DFT results

SrAlSiH (space group #156) was studied in diffusion Monte Carlo on cohesion (with LDA's fixed nodes), where its DMC atomization energy per atom equals 3.52 eV/atom. LiBaBr3 (space group #63) was studied in diffusion Monte Carlo on cohesion (with LDA's fixed nodes), where its DMC atomization energy per atom equals 3.72 eV/atom. Within diffusion Monte Carlo on cohesion (with LDA's fixed nodes), Be3As2 (space group #122) is found to have a DMC atomization energy per atom of 3.31 eV/atom. antiperovskite Mg3AsN (space group Pm-3m) was studied in diffusion Monte Carlo on cohesion (with LDA's fixed nodes), where its DMC atomization energy per atom equals 3.30 eV/atom.